Calculated properties

crystal  space group  case  functional  remark  defect formation enthalpy ΔHf [eV]
TiNbMoSi6  P2  neutral Mo-site vacancy, 36-atom cell, from the pure elements  PET-OMat-S (machine-learned potential)  -  3.90
In3GaSe2S2  P3m1  neutral Se-site vacancy (site 2 of 2), under +1.5% of biaxial strain in the (0001) plane, 32-atom cell, from the pure elements  r²SCAN+D3(BJ)-ATM  doubtful: it includes the strain energy of another functional's geometry  2.53
ordered Si2.5Ge0.5C2  Cm  neutral C-site vacancy (site 4 of 4), 30-atom cell, from the pure elements  PBEsol+D3(BJ)  doubtful: it includes the strain energy of another functional's geometry  1.22
ordered GeS0.5Se0.5  Pmn21  neutral Se-on-S antisite defect, 32-atom cell, from the pure elements  LDA  doubtful: it includes the strain energy of another functional's geometry  0.21
ordered Sb2S1.5Te1.5  -  neutral Sb-on-S antisite defect (6-fold site) in a sheet, 20-atom cell, from the pure elements  PET-MAD-S 1.6+D3(BJ) (machine-learned potential)  -  1.30
GeSb2Se4  -  neutral Se vacancy (site 3 of 4) in a sheet, 28-atom cell, from the pure elements  rev-vdW-DF2  -  1.67
NiCuAl  P3m1  neutral Al-on-Ni antisite defect, 27-atom cell, from the pure elements  PBEsol  -  -0.45
alpha-Rh2O3  -  neutral native O interstitial, 40-atom cell, Rh-rich  r2SCAN  doubtful  4.20
cuprostibite (Cu2Sb)  -  neutral Cu-on-Sb antisite defect, 24-atom cell, Sb-rich  PBE+D3(BJ)  doubtful: it includes the strain energy of another functional's geometry  1.29
monoclinic HfO2  -  neutral O-site vacancy (3-fold site), 24-atom cell, Hf-rich  LDA  -  1.22
ordered WS0.5Se1.5  P3m1  neutral W-on-Se antisite defect (site 1 of 3), 24-atom cell, from the pure elements  MACE-MPA-0 (machine-learned potential)  doubtful: it includes the strain energy of another functional's geometry  4.66
1T-TiS2  P-3m1  neutral N interstitial, under +1% of biaxial strain in the (0001) plane, 27-atom cell, Ti-rich  PET-MAD-S 1.6 (machine-learned potential)  doubtful: it includes the strain energy of another functional's geometry  1.57
NbMoB4  P6/mmm  neutral Mo vacancy, 24-atom cell, from the pure elements  LDA  doubtful: it includes the strain energy of another functional's geometry  0.36
CrMo3C2N2  P-6m2  neutral N-on-C antisite defect, 32-atom cell, from the pure elements  PET-OMat-S (machine-learned potential)  -  -0.96
β-Si3N4  P63/m  neutral N vacancy (site 1 of 2), 42-atom cell, Si-rich  PET-OMat-S+D3(BJ) (machine-learned potential)  -  2.64
γ-GaSe  -  neutral Ga-site vacancy (site 2 of 2), 28-atom cell, Ga-rich  MACE-MPA-0+D3(BJ) (machine-learned potential)  -  2.31